ZnInSbTe (P3m1) / r2SCAN+rVV10 / mass density: 5.65 g/cc / E_compound − E_competing phases: 114 meV atom⁻¹ / E_coh: 2.66 eV per atom / DOS(EF): 0.04 per eV per atom
Cu2Ni3S4 (P21/c), without spin polarization / r2SCAN+rVV10 / mass density: 5.53 g/cc / E_coh: 4.27 eV per atom / DOS(EF): 0.185 per eV per atom